## a-InZnO (In:Zn = 1:5), O atom (of a hydroxyl; neighbours Zn at 1.99 Å (which has 4 O), Zn at 2.15 Å (4 O), Zn at 2.18 Å (5 O); H at 0.997 Å; 1.0 Å from the defect) at interstitial H (charge +1; as a hydroxyl; nearest metals Zn at 2.2 Å, Zn at 2.4 Å, Zn at 2.6 Å, Zn at 2.7 Å and In at 2.8 Å)
r2SCAN ΔSCF results
remark: a learned potential made the glass; without the cell's charged background, about 0.2 eV higher per unit of positive charge
XPS chemical shift ΔEb of the O 1s level relative to its mean in the defect-free film: 1.32 eV

## amorphous Al2O3 surface with F at an areal density of 7.2 atoms/nm², O atom (bonded to C, and to Al of the surface) of intact adsorbed CO2, adsorption density 0.90 nm⁻²
HSE06 ΔSCF on r2SCAN+rVV10 geometries results
remark: not checked against measurements; one small patch, and a learned potential made the glass; the surface is metastable, as it has a lower form
O 1s core-electron binding energy shift (ΔCEBE) relative to O bound to C in an isolated CO2 molecule: 1.09 eV

## amorphous In-Ga-Zn oxide (In:Ga:Zn = 2:3:1), O atom (of a hydroxyl; neighbours Ga at 1.88 Å (which has 4 O), Ga at 1.95 Å (5 O); H at 1.011 Å; 1.01 Å from the defect) at interstitial H (charge +1; as a hydroxyl; nearest metals Ga at 2.3 Å, Ga at 2.5 Å, Ga at 2.5 Å, Ga at 2.9 Å and Zn at 3.0 Å)
HSE06 ΔSCF on r2SCAN geometries results
remark: a learned potential made the glass; includes a lasting rearrangement of the glass; without the cell's charged background, about 0.2 eV higher per unit of positive charge
XPS chemical shift ΔEb of the O 1s level relative to its mean in the defect-free film: 1.14 eV

## amorphous In-Ga-Zn oxide (In:Ga:Zn = 3:2:1), O atom (neighbours In at 2.18 Å (which has 5 O), In at 2.26 Å (6 O), In at 2.28 Å (6 O), In at 2.32 Å (5 O); 2.53 Å from the defect) at an O vacancy (charge +2; the missing O was bonded to 4 In; nearest metals In at 2.3 Å, In at 2.4 Å, In at 2.6 Å, In at 2.7 Å and Ga at 3.3 Å)
HSE06 ΔSCF on r2SCAN geometries results
remark: not checked against measurements; a learned potential made the glass; the structure isn't a minimum in HSE06; without the cell's charged background, about 0.2 eV higher per unit of positive charge
XPS chemical shift ΔEb of the O 1s level relative to its mean in the defect-free film: -0.22 eV

## layer of (100)-oriented o-Hf0.5Zr0.5O2 with an amorphous SiO2 underlayer, O atom (bonded to 2 Si at 1.70 to 1.75 Å, 1 Zr at 2.33 Å and 1 Hf at 2.59 Å; 2.3 Å from the defect's centre; 0.2 Å into the amorphous SiO2 from the interface) at an O vacancy (charge 0; 0.4 Å into the orthorhombic Hf0.5Zr0.5O2 from the interface) in a stack
r2SCAN ΔSCF on HSE06 geometries results
remark: atoms' shifts narrowly missed their lab check; one small model of the interface; the alloy is an ordered stand-in; includes this model's interface dipole
O 1s core-level binding-energy shift relative to the mean line inside the defect-free orthorhombic Hf0.5Zr0.5O2: 2.10 eV

## amorphous In-Ga-Zn oxide (In:Ga:Zn = 2:1:3), random atom, defect-free
HSE06 ΔSCF on r2SCAN geometries results
remark: not checked against measurements; a learned potential made the glass
O 1s BE shift vs. the defect-free film's O mean (average of the 5 sites with 2 In, 1 Ga, and 1 Zn nearest neighbors): 0.10 eV
average O 1s binding energy of the 8 sites bonded to 2 In and 2 Zn minus the average for O in the defect-free film: -0.07 eV
average O 1s binding energy of the 6 sites bonded to 3 In and 1 Zn minus the average for O in the defect-free film: -0.14 eV
O 1s BE shift vs. the defect-free film's O mean (average of the 4 sites with 1 In, 1 Ga, and 1 Zn nearest neighbors): 0.06 eV
O 1s BE shift vs. the defect-free film's O mean (average of the 11 sites with 1 In, 1 Ga, and 2 Zn nearest neighbors): 0.21 eV
average O 1s binding energy of the 4 sites bonded to 1 In and 3 Zn minus the average for O in the defect-free film: -0.30 eV

## baddeleyite (zirconia), substitutional osmium on the zirconium site, charge -2, atom: O with 3 Zr at 2.07 to 2.13 Å, 2.9 Å from the defect
HSE06 ΔSCF on r2SCAN geometries results
remark: such values missed their lab check
O 1s binding energy shift with respect to the corresponding site in the pristine bulk: -1.05 eV
O 1s XPS chemical shift vs. the mean of all oxygen sites in the defect-free crystal: -0.81 eV

## tetragonal zirconium silicate (space group I41/amd, #141), pair made of substitutional phosphorus on the silicon site and substitutional phosphorus on the silicon site, charge 0, atom: O with 1 P at 1.55 Å and 2 Zr at 2.21 to 2.37 Å, 1.5 Å from the defect
HSE06 ΔSCF on r2SCAN geometries results
remark: such values missed their lab check
O 1s BE shift vs. pristine crystal: 1.17 eV

## GaN/SiO2 heterostructure formed on the polar surfaces of GaN, O atom (bonded to 4 Ga at 1.91 to 2.08 Å; 0.2 Å from the defect's centre; 1.4 Å into the GaN from the interface at the Ga face (0001) of GaN) at an N vacancy (charge +3; 1.3 Å into the GaN from the interface at the Ga face (0001) of GaN) in a stack
r2SCAN ΔSCF on HSE06 geometries results
remark: atoms' shifts narrowly missed their lab check; one small model of the interface; includes a wider rearrangement of the stack; atoms move off their sites; not converged with the cell's size
O 1s BE shift vs. the same atom without the defect: 2.78 eV

## bixbyite indium oxide, pair made of a native oxygen interstitial and substitutional titanium on the indium site, charge +1, on the In site with 6 O at 2.13 to 2.23 Å, atom: O with 1 O at 1.47 Å, 1 Ti at 2.02 Å and 2 In at 2.21 to 2.33 Å, bonded to the defect's own O
PBEsol ΔSCF on r2SCAN geometries results
remark: such values missed their lab check
O 1s BE shift vs. pristine crystal: 2.81 eV

## rock-salt magnesium oxide, substitutional rhenium on the magnesium site, charge -1, atom: O with 5 Mg at 1.98 to 2.08 Å and 1 Re at 2.26 Å, 2.3 Å from the defect
r2SCAN ΔSCF results
remark: such values missed their lab check
O 1s BE shift vs. pristine crystal: -0.60 eV
initial-state component of the oxygen 1s XPS chemical shift, referenced to the defect-free host: -0.33 eV
final-state contribution to the O 1s core-level shift relative to the perfect crystal: -0.27 eV

## bare anatase TiO2(101), O atom (bonded to Ru, and to Ti of the surface; one of 2 alike) of intact adsorbed RuO4, coverage 0.86 per nm²
PBEsol ΔSCF on r2SCAN+rVV10 geometries results
remark: not checked against measurements; less sure, as electrons probably drifted into a level that the hole pulls down
O 1s core-electron binding energy shift (ΔCEBE) relative to O bound to Ru in an isolated RuO4 molecule: -1.43 eV

## F-terminated monoclinic HfO2(001) (7.6 bridging F/nm²), O atom (bonded to 2 H, and to Hf of the surface; donating an H bond to O) of intact adsorbed H2O, adsorption density 0.95 nm⁻²
HSE06 ΔSCF on r2SCAN+rVV10 geometries results
remark: not checked against measurements; one of several forms of this termination; the surface is metastable, as it has a lower form
O 1s XPS peak shift in binding energy, referenced to O with 2 bonded H neighbours in H2O vapour: 0.19 eV

## a-In–Ga–Zn–O with cation ratio In:Ga:Zn = 2:1:2, O atom (neighbours Ga at 1.81 Å (which has 4 O), Ga at 1.83 Å (4 O), Zn at 1.93 Å (4 O); 2.66 Å from the defect) at interstitial H (charge -1; as H on metal; nearest metals In at 1.8 Å, In at 2.2 Å, Ga at 2.7 Å, Zn at 2.8 Å and Ga at 2.9 Å)
HSE06 ΔSCF on r2SCAN geometries results
remark: not checked against measurements; a learned potential made the glass; usually not the lowest form at this charge; without the cell's charged background, about 0.2 eV higher per unit of positive charge
XPS chemical shift ΔEb of the O 1s level relative to its mean in the defect-free film: 0.28 eV

## amorphous Ga-Zn oxide (Ga:Zn = 2:1), O atom (neighbours Ga at 1.83 Å (which has 4 O), Ga at 1.84 Å (4 O), Zn at 1.94 Å (4 O); 2.24 Å from the defect) at an O vacancy holding one H (charge +1; as H on metal; the missing O was bonded to 2 Ga and 1 Zn; nearest metals Ga at 1.6 Å, Zn at 2.4 Å, Ga at 2.4 Å, Ga at 3.1 Å and Ga at 3.1 Å)
LAK ΔSCF on r2SCAN geometries results
remark: not checked against measurements; a learned potential made the glass; without the cell's charged background, about 0.2 eV higher per unit of positive charge
XPS chemical shift ΔEb of the O 1s level relative to its mean in the defect-free film: 0.37 eV

## (001)Si/SiO2 structure at 1.5% equibiaxial compressive strain, O atom (bonded to 2 Si at 1.61 to 1.67 Å with an angle of 135°; 3.3 Å from the defect's centre; 0.8 Å into the amorphous SiO2 from the interface) at a Si dangling bond (backed by three Si) (charge -1; 0.5 Å into the Si from the interface) in a stack
HSE06 ΔSCF results
remark: atoms' shifts narrowly missed their lab check; one small model of the interface
O 1s binding energy shift relative to the average inside the defect-free amorphous SiO2: -1.73 eV

## HfO2/SiO2 gate stack on Si0.75Ge0.25(001) biaxially strained to Si, O atom (bonded to 2 Si at 1.61 to 1.63 Å with an angle of 148°; 2.1 Å from the defect's centre; at the Si0.75Ge0.25/SiO2 interface at the channel's lower face) at a Si dangling bond (backed by two Ge and one O) with added Cl (charge 0; 0.5 Å into the amorphous SiO2 from the Si0.75Ge0.25/SiO2 interface at the channel's lower face) in a stack
PBEsol ΔSCF on HSE06 geometries results
remark: atoms' shifts narrowly missed their lab check; one small model of the interface; the alloy is an ordered stand-in
O 1s CLS vs. the average BE in the interior of the defect-free a-SiO2 layer atop the channel: -1.07 eV
initial-state ΔEB of O 1s relative to the mean line in amorphous SiO2 on the channel's upper surface without the defect: -0.08 eV
final-state (screening) part of the O 1s shift relative to the mean line inside the amorphous SiO2 on the channel's upper face without the defect: -0.99 eV

## a-In–Ga–Zn–O with cation ratio In:Ga:Zn = 3:1:1, O atom (of a hydroxyl; neighbours Zn at 1.98 Å (which has 4 O), In at 2.10 Å (5 O); H at 0.973 Å; 0.97 Å from the defect) at interstitial H (charge +1; as a hydroxyl; nearest metals Zn at 2.4 Å, In at 2.6 Å, In at 2.7 Å, In at 2.8 Å and In at 3.4 Å)
r2SCAN ΔSCF results
remark: a learned potential made the glass; without the cell's charged background, about 0.2 eV higher per unit of positive charge
XPS chemical shift ΔEb of the O 1s level relative to its mean in the defect-free film: 1.57 eV

## TiN(001)/a-SiO2/TiN(001) (+1.7 O/nm²), O atom (bonded to 2 Si at 1.61 to 1.66 Å with an angle of 134°; 2.6 Å from the defect's centre; 3.7 Å into the amorphous SiO2 from the electrode's outer plane) at an O vacancy (3.9 Å into the amorphous SiO2 from the electrode's outer plane) in a stack
LAK ΔSCF on r2SCAN geometries results
remark: atoms' shifts narrowly missed their lab check; one small model of the interface
O 1s BE shift vs. the same atom without the defect: -0.37 eV

## amorphous In-Ga-Zn oxide (In:Ga:Zn = 1:1:4), O atom (neighbours Zn at 1.93 Å (which has 4 O), Zn at 1.98 Å (4 O), Zn at 1.99 Å (4 O), In at 2.39 Å (5 O); 2.51 Å from the defect) at interstitial H (charge -1; as H on metal; nearest metals In at 1.8 Å, In at 2.1 Å, Zn at 2.2 Å, Zn at 2.4 Å and Zn at 3.2 Å)
r2SCAN ΔSCF results
remark: not checked against measurements; a learned potential made the glass; usually not the lowest form at this charge; without the cell's charged background, about 0.2 eV higher per unit of positive charge
XPS chemical shift ΔEb of the O 1s level relative to its mean in the defect-free film: -0.41 eV

## a-Al2O3/a-InGa3Zn2O8 stack, O atom (bonded to 2 Al at 1.76 to 1.78 Å and 1 Ga at 1.85 Å; 2.0 Å from the defect's centre; 0.5 Å into the amorphous Al2O3 from the interface) at an O vacancy (charge +2; 1.9 Å into the amorphous Al2O3 from the interface) in a stack
HSE06 ΔSCF results
remark: atoms' shifts narrowly missed their lab check; one small model of the interface
O 1s binding energy shift relative to the average inside the defect-free amorphous Al2O3: 0.78 eV

## amorphous HfO2 sandwiched between Ti3AlC(001) electrodes, O atom (bonded to 3 Hf at 2.03 to 2.27 Å and 1 La at 2.28 Å; bonded to the added La; 3.4 Å into the amorphous HfO2 from the electrode's outer plane) at La on Hf's site (2.7 Å into the amorphous HfO2 from the electrode's outer plane) in a stack
PBEsol ΔSCF on r2SCAN geometries results
remark: atoms' shifts narrowly missed their lab check; one small model of the interface; the stack's own moments are left out
O 1s BE shift vs. the same atom without the defect: -0.22 eV
initial-state contribution to the O 1s core-level shift relative to the same atom without the defect: -0.34 eV
O 1s ΔBE, final-state part (with defect minus without, same atom): 0.12 eV

## a-SiO2/a-InGaZnO4 stack, O atom (bonded to 2 Si at 1.79 to 1.91 Å and 1 In at 2.19 Å; 2.4 Å from the defect's centre; 0.4 Å into the amorphous SiO2 from the interface) at interstitial O (charge -2; 1.6 Å into the amorphous SiO2 from the interface) in a stack
r2SCAN ΔSCF on HSE06 geometries results
remark: atoms' shifts narrowly missed their lab check; one small model of the interface; includes a wider rearrangement of the stack; atoms move off their sites
O 1s BE shift vs. the same atom without the defect: -2.64 eV

## a-InZnO (In:Zn = 1:3), O atom (neighbours Zn at 1.92 Å (which has 4 O), Zn at 1.98 Å (4 O), Zn at 2.04 Å (4 O), Zn at 2.14 Å (4 O); 2.38 Å from the defect) at an O vacancy holding two H (charge 0; as two H on metals; the missing O was bonded to 4 Zn; nearest metals Zn at 1.7 Å, Zn at 2.0 Å, Zn at 2.5 Å, Zn at 3.1 Å and Zn at 3.4 Å)
HSE06 ΔSCF on r2SCAN geometries results
remark: not checked against measurements; a learned potential made the glass; includes a lasting rearrangement of the glass
XPS chemical shift ΔEb of the O 1s level relative to its mean in the defect-free film: -0.35 eV

## HfO2 layer on the (001) surface of silicon, O atom (bonded to 4 Hf at 2.04 to 2.41 Å; 2.6 Å from the defect's centre; 3.4 Å into the amorphous HfO2 from the interface) at an O vacancy (charge 0; 2.7 Å into the amorphous HfO2 from the interface) in a stack
HSE06 ΔSCF results
remark: atoms' shifts narrowly missed their lab check; one small model of the interface
O 1s binding energy shift relative to the average inside the defect-free amorphous HfO2: -0.30 eV

## a-Al2O3/bixbyite In2O3(001), O atom (bonded to 1 Hf at 2.07 Å and 3 In at 2.15 to 2.41 Å; bonded to the added Hf; 2.4 Å into the bixbyite In2O3 from the interface) at Hf on In's site with added H (charge +2; 3.6 Å into the bixbyite In2O3 from the interface) in a stack
r2SCAN ΔSCF on HSE06 geometries results
remark: atoms' shifts narrowly missed their lab check; one small model of the interface
core-level O 1s binding-energy shift (relative to the mean line inside the bixbyite In2O3 without the defect): 0.94 eV

## m-HfO2(010) between Mo(110) electrodes, O atom (bonded to 4 Hf at 2.09 to 2.21 Å; 2.6 Å from the defect's centre; 4.0 Å into the monoclinic HfO2(010) from the electrode's outer plane) at interstitial O (1.5 Å outside the electrode's outer plane) in a stack
LAK ΔSCF on r2SCAN geometries results
remark: atoms' shifts narrowly missed their lab check; one small model of the interface
O 1s BE shift vs. the same atom without the defect: -0.08 eV

## (101)-oriented α-cristobalite SiO2 with a single-silanol surface concentration of 4.9 × 10¹⁴ cm⁻², O atom (in a molecule with no bond to the surface; bonded to C; one of 6 alike) of intact adsorbed dicobalt hexacarbonyl tert-butylacetylene, adsorption density 0.61 nm⁻²
r2SCAN ΔSCF on r2SCAN+rVV10 geometries results
remark: not checked against measurements
core-level O 1s binding-energy shift (relative to O bonded to C in gaseous CCTBA): -0.39 eV
initial-state part of the O 1s shift (relative to O bonded to C in gaseous CCTBA): 0.17 eV
final-state (screening) part of the O 1s shift (relative to O bonded to C in gaseous CCTBA): -0.56 eV

## Si4O5N2 layer on the (001) surface of silicon, O atom (bonded to 2 Si at 1.63 to 1.65 Å with an angle of 168°; 5.4 Å from the defect's centre; 0.5 Å into the amorphous Si4O5N2 from the interface) at an N vacancy (charge -1; 1.6 Å into the amorphous Si4O5N2 from the interface) in a stack
PBEsol ΔSCF on HSE06 geometries results
remark: atoms' shifts narrowly missed their lab check; one small model of the interface
O 1s binding energy shift relative to the average inside the defect-free amorphous Si4O5N2: -1.11 eV
ΔE_init(O 1s) relative to the mean binding energy inside defect-free a-Si4O5N2: -0.22 eV
final-state contribution to the O 1s core-level shift relative to the mean line inside defect-free amorphous Si4O5N2: -0.89 eV

## Al2O3 on (0001)-oriented GaN, O atom (bonded to 3 Al at 1.82 to 1.88 Å; 4.3 Å from the defect's centre; 4.4 Å into the amorphous Al2O3 from the interface at the N face (000-1) of GaN) at interstitial H (charge +1; 2.6 Å into the amorphous Al2O3 from the interface at the Ga face (0001) of GaN) in a stack
r2SCAN ΔSCF on HSE06 geometries results
remark: atoms' shifts narrowly missed their lab check; one small model of the interface; the glass has partly ordered
O 1s binding energy shift relative to the average inside the defect-free amorphous Al2O3: 0.26 eV

## monoclinic HfO2(001) on amorphous SiO2, O atom (bonded to 4 Hf at 2.17 to 2.24 Å; 3.1 Å from the defect's centre; 2.6 Å into the monoclinic HfO2 from the interface) at an O vacancy (charge -1; spin moment 1 μB; 0.8 Å into the monoclinic HfO2 from the interface) in a stack
PBEsol ΔSCF on HSE06 geometries results
remark: atoms' shifts narrowly missed their lab check; one small model of the interface; the mean of any spin-split line
O 1s XPS chemical shift from the mean line inside the monoclinic HfO2 layer of the defect-free stack: -0.24 eV

## a-InZnO (In:Zn = 5:1), O atom (neighbours In at 2.11 Å (which has 5 O), In at 2.12 Å (5 O), In at 2.23 Å (6 O), In at 2.27 Å (6 O); 3.8 Å from the defect) at an O vacancy (charge +2; the missing O was bonded to 3 In; nearest metals In at 1.9 Å, In at 2.1 Å, In at 3.0 Å, In at 3.6 Å and In at 3.7 Å)
HSE06 ΔSCF on r2SCAN geometries results
remark: not checked against measurements; a learned potential made the glass; includes a lasting rearrangement of the glass; without the cell's charged background, about 0.2 eV higher per unit of positive charge
XPS chemical shift ΔEb of the O 1s level relative to its mean in the defect-free film: -0.10 eV